Simulation summary

formula & symmetry & case & method & mean nearest-neighbor separation [Å] & slab thickness between the outermost nuclei [Å] & shortest interatomic contact [Å] \\
\hline
CoPd3Ni3 & R3m, No. 160 & (11-20) surface plane, 6.5 Å thin film & GGA-PBEsol & 2.425 & 5.440 & 2.275 \\